{"compound": "cobalt zinc oxide CoZnO2", "space_group": "P3m1", "system": "P3m1 order with 17% unlike pairs", "method": "PBE+U", "maximum site-projected spin moment [Bohr magnetons]": 2.764}
{"compound": "rhombohedral FeF3", "space_group": "R-3c", "system": "+1.5% biaxial strain in the (0001) plane", "measured": "unstrained FeF3 (rhombohedral, R-3c): ordered moment 4.45 μB (for Fe, neutron diffraction)", "method": "PBE+U", "maximum site-projected spin moment [Bohr magnetons]": 4.466}